Simulation summary

Sn2S3Te in Imm2, (110) surface, 10.9 Å film | PET-MAD-S 1.6 (machine-learned potential) | E_surf: 0.29 J m⁻²
SiO2 in Pna21, (010) surface, 7.1 Å film | PW91 | E_surf: 2.04 J m⁻² [experiment: SiO2 (amorphous): mean surface energy 0.259 J/m² (296 K, surface in air, HF solution calorimetry)]
(100)-oriented TiVGe2Si2 surface in C2, #5, 6.2 Å film | DFT (r2SCAN) (remark: doubtful: it includes the strain energy of another functional's geometry) | E_surf: 1.69 J m⁻²
Ca2N in R-3m, (11-20) surface, 5.4 Å film | DFT (PBE) | E_surf: 0.87 J m⁻²
(001)-oriented HfOS surface in P213, #198, 11.3 Å film | PW91 (remark: doubtful: it includes the strain energy of another functional's geometry) | E_surf: 1.62 J m⁻²
(11-20)-oriented FeNiTe2 surface in P-3m1, #164, 5.8 Å film | DFT (PBEsol) (remark: doubtful) | E_surf: 0.84 J m⁻²
(001)-oriented C54 TiGe2 surface in Fddd, #70, 13.2 Å film | DFT (PBEsol) (remark: doubtful: it includes the strain energy of another functional's geometry) | E_surf: 1.78 J m⁻²
pyrite-type NiS2 in Pa-3, (001) surface, 11.0 Å film | DFT (PBE) (remark: doubtful: it includes the strain energy of another functional's geometry) | E_surf: 0.09 J m⁻²
(11-20)-oriented ScAlO3 surface in R-3, #148, 10.0 Å film | rigid-ion Morse (force field) | E_surf: 2.07 J m⁻²
TlAs in F-43m, (110) surface, 13.5 Å film | DFT (PBE) | E_surf: 0.30 J m⁻²
(101)-oriented Bi2O2Te surface in I4/mmm, #139, 3.8 Å film | MACE-MPA-0 (machine-learned potential) | E_surf: 0.37 J m⁻²
(110)-oriented HfTiSi4 surface in F222, #22, 6.3 Å film | DFT (PBEsol) | E_surf: 2.36 J m⁻²